DFT results

- ScCo₆Ge₄Si₂(101̄1) surface (No. 191), 11.2 Å slab: DFT (PBEsol) specific surface energy 1.98 J/m^2